At the transition-state theory on ωB97M-V//r²SCAN+rVV10 level, hexafluoroacetylacetone (enol) adsorbed on non-crystalline SiO2 with 4.1 surface OH groups per square nanometer (cell footprint 1.45 nm²) (remark: not checked against measurements; one patch of a glass that a learned potential made; the slab has a lower form) shows a molecular desorption activation energy from the local Arrhenius slope at 250 °C of 0.79 eV, a common logarithm of k_des in s⁻¹ for the molecularly adsorbed species leaving intact at 150 °C of 8.8, a common logarithm of k_des in s⁻¹ for the molecularly adsorbed species leaving intact at 250 °C of 10.6, a common logarithm of k_des in s⁻¹ for the molecularly adsorbed species leaving intact at 350 °C of 11.8 and a common logarithm of k_des in s⁻¹ for the molecularly adsorbed species leaving intact at 450 °C of 12.7.